First-principles data

[PET-OMAD-S (machine-learned potential)] HfTa2C3 (Immm), -0.5% biaxial strain in the (001) plane: volume = 11.2 Å³ per atom